Calculated properties

Q: What does HSE06 hybrid DFT give for Al on Ge's site next to N on O's site in alpha-quartz GeO2 [P3121] (remark: shallow levels aren't counted)?
A: The lowest stable net charge is -2 e.

Task: estimate the r2SCAN meta-GGA result for B/Ta site exchange in tetragonal Ta3B2 [P4/mbm] (charge: 0).
Answer: antisite pair formation energy (nearby sites) 9.94 eV